Computed values

Compound, Space group, Case, experiment, Functional, Remark, Result
TiPt2S3Se3, "P3m1, no. 156", -, -, rVV10, without LO-TO splitting, top zone-centre optical mode 308 cm-1
Ta2Nb3Mn, "R-3m, no. 166", -, -, GGA-PBEsol, without LO-TO splitting, top zone-centre optical mode 365 cm-1
LaCuGa3, Fmm2, -, -, r²SCAN, -, DOS near E_F (about ±0.4 eV) 0.305 states/eV per atom
cubic perovskite CsHgCl3, -, -, -, GGA-PBEsol, -, DOS near E_F (about ±0.2 eV) 0.134 states/eV per atom
Ag2HgGeTe4, "I-42m, no. 121", -, -, HSE, -, theoretical band-gap energy 0.2 eV
KGaSnS4, "I-4, no. 82", (001) in-plane biaxial strain of -1.5%, -, rev-vdW-DF2, -, cell volume per atom 28 Å^3/atom
LuAu4Sn, "P6/mmm, no. 191", -, -, PET-OMat-S (machine-learned potential), without LO-TO splitting, top zone-centre optical mode 135 cm-1
quicklime, "P63/mmc, no. 194", "+1.5% equibiaxial strain in (0001), other strain components zero", "unstrained CaO (NaCl structure, Fm-3m): smallest direct gap = 6.88 eV (2 K, at X)", LDA, -, theoretical direct band gap 3.245 eV
SnC2N2S2, P-1, -, -, r²SCAN, doubtful: it includes the strain energy of another functional's geometry, formation energy 0.1 eV atom⁻¹
half-Heusler TiPtGe, F-43m, -, -, PBEsol+DMFT, -, highest long-lived on-site d-electron moment in the paramagnetic (PM) phase 0.023 μ_B; instantaneous d-shell moment (maximum over sites) 1.573 μ_B
CdGa4As4Se, "R3m, no. 160", -, -, r²SCAN, -, cell volume per atom 24 Å^3/atom
HfRuIrAl, "F-43m, no. 216", -, -, HSEsol, -, cell volume per atom 15 Å^3/atom
bismuth sulfobromide, "P21/m, no. 11", (100) in-plane biaxial strain of -1.6%, unstrained BiSBr (Pnma): optical gap = 1.96 eV (optical absorption), HSE06+D3, -, theoretical band-gap energy 2.2 eV
SrLiSb, "P-6m2, no. 187", lattice parameters set to SrLiBi values, -, HSE, -, theoretical band-gap energy 0.8 eV
Sn3Si6C, "Imm2, no. 44", external pressure of 1 GPa, -, HSE03, -, theoretical band-gap energy 0.0 eV
CuMoF6, "R-3, no. 148", -, -, GGA-PBEsol, -, cell volume per atom 13 Å^3/atom